MnFeF6 (P-3)
functional: r2SCAN+U
spin polarisation of a current along its best direction: 0.0 %
largest altermagnetic splitting: 0.00 eV
mean altermagnetic splitting: 0.000 eV

PrMnGeO5 (P-1)
functional: r2SCAN+U
spin polarisation of a current along its best direction: 0.0 %
largest altermagnetic splitting: 0.00 eV
mean altermagnetic splitting: 0.000 eV

Li2OsO4 (I41md)
functional: r2SCAN meta-GGA
spin polarisation of a current along its best direction: 0.0 %
largest altermagnetic splitting: 0.00 eV
mean altermagnetic splitting: 0.000 eV

MnCuP (Pnma)
functional: r2SCAN meta-GGA
spin polarisation of a current along its best direction: 0.0 %
largest altermagnetic splitting: 0.00 eV
mean altermagnetic splitting: 0.000 eV
lead of the best altermagnetic order over the best other: -63.2 meV per magnetic atom